r²SCAN predicts that V2Co3Pt3 (Pmmm) has a density of states at the Fermi energy including spin-orbit interaction of 0.70 per eV per atom and a spin-orbit-corrected cohesive energy E_coh of 5.16 eV per atom. r²SCAN gives BaPtTaO6 (P312) a density of states at the Fermi energy including spin-orbit interaction of 0.25 per eV per atom. r²SCAN predicts that La5Ge2Sb (I4/mcm) has a density of states at the Fermi energy including spin-orbit interaction of 0.77 per eV per atom. r2SCAN+rVV10 gives SrLa4Y3Te8 (R-3m) a density of states at the Fermi energy including spin-orbit interaction of 0.59 per eV per atom. r²SCAN gives Ta8Nb (I4/mmm) a density of states at the Fermi energy including spin-orbit interaction of 1.32 per eV per atom and a spin-orbit-corrected cohesive energy E_coh of 7.39 eV per atom. r²SCAN predicts that Ca3Zn6Sn5 (Pmmn) has a density of states at the Fermi energy including spin-orbit interaction of 0.29 per eV per atom. r²SCAN predicts that Sc3CoIr2 (Cmmm) has a density of states at the Fermi energy including spin-orbit interaction of 0.23 per eV per atom and a spin-orbit-corrected cohesive energy E_coh of 5.76 eV per atom. r²SCAN predicts that Sc4PdPt3 (P4/mmm) has a density of states at the Fermi energy including spin-orbit interaction of 0.55 per eV per atom.